Calculated properties

According to LDA, GeO (P63mc, No. 186) (remark: without LO-TO splitting) has a highest phonon wavenumber at q = 0 (without LO–TO splitting) of 610 cm⁻¹. At the PET-MAD-S 1.6+D3(BJ) (machine-learned potential) level, KRbLiVTe4 (I-4) (remark: without LO-TO splitting) shows a highest phonon wavenumber at q = 0 (without LO–TO splitting) of 326 cm⁻¹.